Computed values

Co₃Ni₂Ga₄Ge₂ [#71] / DFT-r2SCAN / bulk modulus K 153 GPa
Sr2SnTe4 [Ama2] / r2SCAN+rVV10 / bulk modulus K 25 GPa
Ru2Ta3O10 [P21/c] / DFT-r2SCAN / bulk modulus K 238 GPa
TbIrSi [#62] / DFT-r2SCAN / bulk modulus K 151 GPa
Ir₂TlAs₂ [#139] / DFT-PBEsol / bulk modulus K 72 GPa
Na₇InCl₈ [#123] / r2SCAN+rVV10 / bulk modulus K 28 GPa
Ti₇S₈ [#38] / DFT-PBEsol / bulk modulus K 110 GPa
CsY₆Ni₃Si₃Cl₆ [#189] / r2SCAN+rVV10 / bulk modulus K 30 GPa
Lu₃Mg₂GaGe₂O₁₂ [#142] / DFT-r2SCAN / bulk modulus K 164 GPa
Co₁₆BeAl₁₅ [#65] / DFT-r2SCAN / bulk modulus K 172 GPa
Zr6NiSb2 [P-62m] / DFT-r2SCAN / bulk modulus K 121 GPa
LiY₂SbO₆ [#146] / DFT-r2SCAN / bulk modulus K 122 GPa
LuP₂O₂N₃ [#14] / DFT-r2SCAN / bulk modulus K 125 GPa
HfTiN [#65] / DFT-r2SCAN / bulk modulus K 208 GPa
NaMgGeSe₃ [#12] / r2SCAN+rVV10 / bulk modulus K 36 GPa
VO(NO₃)₃ [#14] / r2SCAN+rVV10 / bulk modulus K 14 GPa
NiCuZn2 [Pmmn] / DFT-r2SCAN / bulk modulus K 151 GPa
TiSi₂O₆ [#61] / DFT-r2SCAN / bulk modulus K 124 GPa
Sr₅Ge₃ [#130] / DFT-r2SCAN / bulk modulus K 32 GPa
SrB₆C₁₅N₃ [#174] / DFT-r2SCAN / bulk modulus K 104 GPa
Th₃UC₄ [#65] / DFT-r2SCAN / bulk modulus K 135 GPa
Gd₆CrO₁₂ [#148] / DFT-r2SCAN / bulk modulus K 148 GPa
Ta2W9Sn [I4/mmm] / DFT-r2SCAN / bulk modulus K 245 GPa
Zr₃Hg [#223] / DFT-r2SCAN / bulk modulus K 110 GPa